Simulation summary

Within r²SCAN+rVV10, BaPbSnTeSe2 in Pmn21 is found to have a bulk elastic modulus of 38 GPa.
Within r2SCAN, LiMn6Si6 in P6/mmm is found to have a bulk elastic modulus of 142 GPa.